r2SCAN on r2SCAN+rVV10 geometries gives reacted Si2H6 (split into ClH3Si (with Cl from the slab, with no bond to the surface) and SiH3 (on Ge)) on Cl:Si$_{0.5}$Ge$_{0.5}$(100)-(2×1) with both atoms of every dimer singly Cl-terminated (coverage = 0.82/nm2) (remark: one random arrangement of the alloy; other products may be lower) an adsorbate-induced vacuum level shift relative to the adsorbate-free surface of -0.08 eV.
r2SCAN on r2SCAN+rVV10 geometries gives intact adsorbed HfI4 on hydroxylated anatase TiO2(001), with 4.7 terminal OH per nm² (coverage 0.78 per nm²) (remark: the real surface's full reconstruction is left out) an adsorbate-induced vacuum level shift relative to the adsorbate-free surface of 0.29 eV.
r2SCAN on r2SCAN+rVV10 geometries gives reacted C2H2 (turned into C3H5 (with CH3 from the slab, on Si)) on α-cristobalite SiO2(101) with 2.4 OSiMe3 and 2.4 OH per nm² (coverage 0.61 per nm²) (remark: one of several forms of this termination; other products may be lower) an adsorbate-induced vacuum level shift relative to the adsorbate-free surface of 0.04 eV.
r2SCAN on r2SCAN+rVV10 geometries predicts that intact adsorbed pyridine on OH-terminated α-Al$_{2}$O$_{3}$(1$\bar{1}$02) with terminal and bridging OH densities of 4.1 and 4.1 nm⁻², respectively (coverage = 0.82/nm2) has an adsorbate-induced vacuum level shift relative to the adsorbate-free surface of -0.72 eV.